DFT results

At the r2SCAN+U level, the manganese titanium fluoride MnTiF6 (space group R-3, rhombohedral) shows an energy offset ΔE to the next same-spin valence band of 0.06 eV.

According to GW (G0W0 from r2SCAN), SrWF6 (space group P-1) has a theoretical smallest direct band-gap energy Eg,dir of 4.34 eV, a Z_VBM of 0.81 and a quasiparticle weight at the conduction band minimum of 0.81.